DFT results

At the HSE06+D3(BJ) level, a nanosheet of tetragonal antiperovskite Li2HOCl (1 layer) shows a calculated band gap of 4.87 eV.
At the HSE06 hybrid DFT level, Cu1 In3 Ir2 Mg3 (P-62m) shows a calculated band gap of 0.00 eV.